First-principles data

crystal & symmetry & system & method & remark & result \\
\hline
H6 Na2 O6 Pt1 & No. 147 & Sr_Na center, dopant: Sr, 16.7% & r2SCAN+D3(BJ) & - & net spin magnetisation per cell 1 Bohr magnetons; largest atomic spin magnetic moment 0.194 Bohr magnetons \\
Zr7TiCo4 & C2/m & close pair & HSE06 & doubtful: it includes the strain energy of another functional's geometry & defect–defect interaction energy (negative if attractive) -0.059 eV \\